DFT results

SevenNet-0 (machine-learned potential) predicts that PtZnSi [P4/nmm] (remark: doubtful: it relaxed to a cell whose proportions differ from the given one's by over 8%) has a volume of 17.1 Å³/atom.
DFT-PBEsol gives trigonal HfN4TiZr2 [P3m1, trigonal] a lowest optical phonon at the zone centre (negative if imaginary) of 102.7 cm⁻¹, a resistivity from phonons at 300 K (in the basal plane) of 29.61 μΩ cm, a resistivity from phonons at 300 K (along c) of 10.16 μΩ cm, an electron-phonon coupling constant λ of 0.352 and an electrons' mean free path at 300 K of 8.844 nm.
DFT (r2SCAN) gives VNbP2 [P-3m1] a volume of 14.7 Å³/atom.
PET-OMat-S (machine-learned potential) gives monoclinic Bi3Cs3SSe3Te2 [Cm, monoclinic] a lowest optical phonon at the zone centre (negative if imaginary) of 30.78 cm⁻¹.